First-principles data

When Al$_{4}$Au$_{3}$La$_{2}$Ru (P$\bar{4}$m2) is calculated with r²SCAN, the product of resistivity and electron mean free path along the least favourable axis is 44.2 ×10⁻¹⁶ Ω m². When Au$_{2}$PuSi$_{2}$ (I4/mmm) is calculated with r²SCAN, the product of resistivity and electron mean free path along the least favourable axis is 23.8 ×10⁻¹⁶ Ω m². When C$_{2}$Sc$_{3}$Te$_{2}$Y (P3m1) is calculated with r²SCAN, the product of resistivity and electron mean free path along the least favourable axis is 159 ×10⁻¹⁶ Ω m². We ran r²SCAN on La$_{2}$MgNi$_{2}$ (Cmmm) and found that its product of resistivity and electron mean free path along the least favourable axis is 22.3 ×10⁻¹⁶ Ω m². We ran r²SCAN on AgMg$_{4}$Zn$_{2}$ (R$\bar{3}$m) and found that its product of resistivity and electron mean free path along the least favourable axis is 13.4 ×10⁻¹⁶ Ω m². When Li2Sr3In (P-3m1) is calculated with r²SCAN, the product of resistivity and electron mean free path along the least favourable axis is 39.1 ×10⁻¹⁶ Ω m². When Ca$_{2}$HfRh$_{5}$Si$_{2}$ (P4/mbm) is calculated with r²SCAN, the product of resistivity and electron mean free path along the least favourable axis is 56.7 ×10⁻¹⁶ Ω m². When Zr2CSe (R3m) is calculated with r²SCAN, the product of resistivity and electron mean free path along the least favourable axis is 101 ×10⁻¹⁶ Ω m². When RhRu$_{2}$Y$_{4}$ (R$\bar{3}$m) is calculated with r²SCAN, the product of resistivity and electron mean free path along the least favourable axis is 16.8 ×10⁻¹⁶ Ω m². We ran r²SCAN on LaYRhGe (Amm2) and found that its product of resistivity and electron mean free path along the least favourable axis is 29.9 ×10⁻¹⁶ Ω m². When Cu$_{3}$Ga$_{2}$Ni$_{4}$ (P$\bar{3}$m1) is calculated with r²SCAN, the product of resistivity and electron mean free path along the least favourable axis is 25.8 ×10⁻¹⁶ Ω m². When AlMg$_{2}$Zn (Pmmm) is calculated with r²SCAN, the product of resistivity and electron mean free path along the least favourable axis is 9.04 ×10⁻¹⁶ Ω m². When GaGeIr$_{4}$Zn$_{2}$ (P4/mmm) is calculated with r²SCAN, the product of resistivity and electron mean free path along the least favourable axis is 17.9 ×10⁻¹⁶ Ω m². When AlCTaTi (P6$_{3}$mc) is calculated with r²SCAN, the product of resistivity and electron mean free path along the least favourable axis is 18.6 ×10⁻¹⁶ Ω m². We ran r²SCAN on CrPt$_{3}$V (C2/c) and found that its product of resistivity and electron mean free path along the least favourable axis is 25.3 ×10⁻¹⁶ Ω m². We ran r²SCAN on CuPd (R$\bar{3}$m) and found that its product of resistivity and electron mean free path along the least favourable axis is 12.6 ×10⁻¹⁶ Ω m². We ran r²SCAN on MoZn$_{3}$ (P6$_{3}$/mmc) and found that its product of resistivity and electron mean free path along the least favourable axis is 79.2 ×10⁻¹⁶ Ω m². We ran r²SCAN on Nb$_{5}$PdTa$_{4}$ (P4/mmm) and found that its product of resistivity and electron mean free path along the least favourable axis is 14.7 ×10⁻¹⁶ Ω m². We ran r²SCAN on Ir$_{2}$La$_{5}$Sn (I4/mcm) and found that its product of resistivity and electron mean free path along the least favourable axis is 50.8 ×10⁻¹⁶ Ω m² and its spin polarization P of the electric current is 2 %. We ran r²SCAN on Sc4OsCu2Ga (R-3m) and found that its product of resistivity and electron mean free path along the least favourable axis is 18.5 ×10⁻¹⁶ Ω m². We ran r²SCAN on CaIn$_{2}$LaPt$_{4}$ (P$\bar{6}$m2) and found that its product of resistivity and electron mean free path along the least favourable axis is 19.2 ×10⁻¹⁶ Ω m². When Rh$_{4}$ScZn$_{3}$ (R$\bar{3}$m) is calculated with r²SCAN, the product of resistivity and electron mean free path along the least favourable axis is 11.2 ×10⁻¹⁶ Ω m². When Al$_{6}$Fe$_{6}$Mg (Immm) is calculated with r²SCAN, the product of resistivity and electron mean free path along the least favourable axis is 35.8 ×10⁻¹⁶ Ω m². When AgSrZn$_{2}$ (R3m) is calculated with r²SCAN, the product of resistivity and electron mean free path along the least favourable axis is 28.0 ×10⁻¹⁶ Ω m². We ran r²SCAN on In$_{2}$Ti$_{9}$Zn (P4/mmm) and found that its product of resistivity and electron mean free path along the least favourable axis is 27.3 ×10⁻¹⁶ Ω m² and its spin polarization P of the electric current is 26 %. When Ag$_{8}$Ca$_{3}$Zn$_{3}$ (Immm) is calculated with r²SCAN, the product of resistivity and electron mean free path along the least favourable axis is 16.8 ×10⁻¹⁶ Ω m². When Mg$_{4}$Pd$_{5}$Sc (P4/mmm) is calculated with r²SCAN, the product of resistivity and electron mean free path along the least favourable axis is 12.3 ×10⁻¹⁶ Ω m². When Al$_{3}$Ga$_{13}$ (P1) is calculated with r²SCAN, the product of resistivity and electron mean free path along the least favourable axis is 10.1 ×10⁻¹⁶ Ω m². When SiSnV$_{2}$Zr$_{2}$ (P4mm) is calculated with r²SCAN, the product of resistivity and electron mean free path along the least favourable axis is 46.4 ×10⁻¹⁶ Ω m². We ran r²SCAN on CuSiY$_{2}$ (P2$_{1}$/m) and found that its product of resistivity and electron mean free path along the least favourable axis is 39.7 ×10⁻¹⁶ Ω m² and its spin polarization P of the electric current is 46 %. We ran r²SCAN on Cr$_{5}$Rh (P4/mmm) and found that its product of resistivity and electron mean free path along the least favourable axis is 27.6 ×10⁻¹⁶ Ω m² and its spin polarization P of the electric current is 27 %. We ran r²SCAN on InNb$_{6}$Zn (Cmmm) and found that its product of resistivity and electron mean free path along the least favourable axis is 16.8 ×10⁻¹⁶ Ω m².